DFT results

SrRuGe₃ (space group I4mm), (1 0 0) surface, thickness t = 6.6 Å by DFT-HSE06 (remark: doubtful: it includes the strain energy of another functional's geometry) → E_surf 0.9 J/m²
RbAg₃Te₂ (space group C2/m), (1 1 0) surface, thickness t = 13.0 Å by DFT-HSE06 (remark: doubtful: it includes the strain energy of another functional's geometry) → E_surf 0.2 J/m²
Ti₆Al₂O (space group P3̄m1), (0001) surface, thickness t = 18.5 Å by GAM (remark: doubtful: it includes the strain energy of another functional's geometry) → E_surf 2.8 J/m²
Pt₃Ni₂Al (space group Cmmm), (0 1 0) surface, thickness t = 11.6 Å by PET-OMat-S (machine-learned potential) → E_surf 1.9 J/m²